Calculated properties

We ran r2SCAN on r2SCAN+rVV10 geometries on an unsupported 4-cation-layer ZrO₂ (110) slab cleaved from the centrosymmetric orthorhombic Pbcn phase (hkl in the 5.0 × 5.6 × 5.2 Å cell setting, 3 H₂O/39 Å² adsorbed on each face) (remark: the same calculation in r2SCAN+rVV10 missed its lab check; the Pbcn crystal isn't quite a minimum; the bare film is only metastable; it may have no barrier to the lower form; only metastable) and found that its adsorption energy per H₂O relative to the bare film (negative if favorable) is -1.476 eV.

We ran r2SCAN+rVV10 on a free-standing (001) film of 6 cation layers cut from polar orthorhombic (Pca21) Hf0.5Zr0.5O2 (polar axis c, Hf and Zr in alternate planes, with 1 × (OH⁻ added on the positive face and H⁺ added on the negative face) per 26 Å² cell) (remark: not checked against measurements; rough, as the bare film leaves this phase) and found that its formation energy per pair of surface charges from the clean film and H₂O (negative when energetically favoured) is -1.014 eV.